Calculated properties

Q: What does r2SCAN give for a Cd–P defect pair (Cd_In–P_In) in In1 P1 (charge -1, C1 symmetry, local vibrational mode: the 8th highest of 10, mostly of atoms other than the defect's P, in a phonon gap) (remark: its lab check passed, but had no case like this)?
A: The harmonic wavenumber is 262 cm-1.

Task: estimate the rev-vdW-DF2 result for the band of the bend of GeH bonded to three Ge (2 modes per cell) at the reacting site after the step AsH3(g) → AsH2* + H* (at the two atoms of one dimer (bare Ge and bare Ge)) on clean Si(001)-2×1, with its top two layers of Ge (simulation cell of 2.4 nm²) (remark: the product may have lower forms).
Answer: harmonic wavenumber (intensity-weighted mean) 528 cm-1

Q: What does r2SCAN+rVV10 give for the band of the bend of OH bonded to Si (mixed with the Si-O stretch of OH bonded to Si; motion of the slab's own bonds; one mode per cell) at the reacting site before the step O-H* + Hf(MeCp)2Me(OMe) → O-Hf(MeCp)2(OMe)* + CH4 on hydroxylated α-cristobalite SiO2(101) (single silanols, 4.9 OH/nm²) (simulation cell of 1.6 nm²) (remark: such values missed their lab check in r2SCAN+rVV10)?
A: The harmonic wavenumber is 983 cm-1.

Task: estimate the HSE06 at r2SCAN's lattice result for a N–Zn defect pair (N_O–Zn_Sn) in rutile SnO2 (charge +3, C1 symmetry, local vibrational mode: the 3rd highest of 3) (remark: its lab check passed, but had no case like this; may lie within the host's longitudinal optical band).
Answer: harmonic wavenumber 843 cm-1